crystal	space group	system	functional	result
MgSc2SnN4	Pmm2	-	r2SCAN0	calculated minimum vertical band gap 2.805 eV
CsHF2	P63/mmc	-	Hartree-Fock	mean atomic volume 25 Å^3/atom
Ti3Cu4	I4/mmm	+2.4% biaxial strain in the (001) plane	r²SCAN	calculated bandgap 0.0 eV
AuAlF5	P4/n	-	r2SCAN+D3(BJ)	E_f -2.4 eV/atom